| compound | case | functional | remark | result |
|---|---|---|---|---|
| Si-H bond oxidation by H$_2$O$_2$ in aqueous solution, SiH$_2$(NH$_2$)-H cluster model of hydrogen-rich nitride or polysilazane | extra explicit H2O: 3, etchant: 1 mol/L, reaction type: multistep oxidation | ωB97M-V/SMD//B3LYP-D4 | this method missed its lab check; probably too high, as this functional overestimates saddles with a long O-O bond | ZPE-uncorrected electronic energy of TS2 relative to separated reactants, H-O forming plus Si-H and O-O breaking 24.6 kJ/mol |
| the aqueous cleavage of the Si-Si bond of SiH3-SiH3 (a cluster model of silicon) by OH⁻ | no further explicit waters, etchant at 1 mol/L, associative path | ωB97M-V/SMD//B3LYP-D4 | this method missed its lab check; no saddle was found, so a constrained structure stands in for it; with so few waters the separated reactants lie too high, so the etchant seems too reactive | electronic energy of TS2 (Si–Si bond cleavage) relative to separated reactants -43.3 kJ/mol |
| aqueous Ge–H oxidation of germanium, modeled as a Ge(GeH$_3$)F$_2$-H cluster, with peracetic acid as the oxidant | extra explicit H2O: 3, etchant: 1 mol/L, reaction type: multistep oxidation | ωB97M-V/SMD//B3LYP-D4 | this method missed its lab check; probably too high, as this functional overestimates saddles with a long O-O bond | electronic energy of the second transition state relative to the separated reactants, H-O forms, Ge-H breaks, O-O breaks and H transfer 75.2 kJ/mol |
| cleavage of the Si–Si bond in the Si cluster model Si(SiH$_3$)(OH)$_2$-SiH$_3$ by HF in water | 6 extra explicit H2O, [etchant] = 1 M, associative pathway | ωB97M-V/SMD//B3LYP-D4 | this method missed its lab check; no saddle was found, so a constrained structure stands in for it | electronic energy of TS2 (Si–Si bond cleavage) relative to separated reactants -8.6 kJ/mol |
| F⁻-induced scission of the Si-Br bond of the halogen-etched Si model cluster Si(SiH$_3$)$_3$-Br in water | 3 extra explicit H2O, [etchant] = 1 M, associative pathway | ωB97M-V/SMD//B3LYP-D4 | this method missed its lab check; no saddle was found, so a constrained structure stands in for it | electronic energy of the silicon–bromine bond cleavage transition state (TS2) referenced to the infinitely separated reactants -111.9 kJ/mol |
| breaking of the In-P bond in a cluster model of InP, InCl$_2$(H$_2$O)-PH$_2$, on reaction with HF in the aqueous phase | 3 additional explicit water molecules, 1 M etchant, pathway in which the metal first binds the incoming group | ωB97M-V/SMD//B3LYP-D4 | this method missed its lab check; no saddle was found, so a constrained structure stands in for it; includes the metal's uptake of water; the metal may hold too few waters | electronic energy of TS2 (In–F bond formation) relative to separated reactants -14.9 kJ/mol |
| Hf-O bond cleavage in the Hf(OH)$_3$-OZr(OH)$_3$ cluster model of doped or mixed HfO$_2$ by HCl in aqueous solution | 1 M pre-complexed etchant, +3 explicit H2O, new metal-ligand bond forms first | ωB97M-V/SMD//B3LYP-D4 | this method missed its lab check; includes the metal's uptake of water; the metal may hold too few waters; forms with a further bridge, which can be much lower, were left out | electronic energy of the hafnium–oxygen bond cleavage transition state (TS2) referenced to the infinitely separated reactants -145.1 kJ/mol |
| Ga–As bond oxidation in Ga(OH)$_2$(H$_2$O)-AsH$_2$ (GaAs cluster model) by aqueous H$_2$O$_2$ | extra explicit H2O: 3, etchant: 1 mol/L, reaction type: multistep oxidation | ωB97M-V/SMD//B3LYP-D4 | this method missed its lab check; probably too high, as this functional overestimates saddles with a long O-O bond; includes the metal's uptake of water; the metal may hold too few waters | electronic energy of the second transition state relative to the separated reactants (Ga-O forms, As-O forms, Ga-As breaks and O-O breaks) 54.6 kJ/mol |